## α-cristobalite SiO2(101) with 4.9 single silanols per nm², C atom (in C3H7ClSi; bonded to 2 H, C and Si) of the adsorbed product of the step O-Si(nPr)Cl2* + H → O-Si(nPr)Cl* + HCl (earlier: Si(nPr)Cl3 binds at O-H and loses Cl as HCl), coverage 0.61 per nm²
HSE06 ΔSCF on r2SCAN+rVV10 geometries results
remark: its lab check passed, but had no case like this; the product may have lower forms
C 1s BE (vs. E_vac of the adsorbate-free surface, one-point calibration to experiment): 290.00 eV